Calculated properties

## Ta2WCo9(0001) in P-3m1, #164, t_film = 6.2 Å
r²SCAN results
magnetization M: 0.52 μB per atom

## ScCoH3 in Cmcm
HSE results
D(E) averaged from about 0.2 eV below to about 0.2 eV above E_F: 0.097 states/eV per atom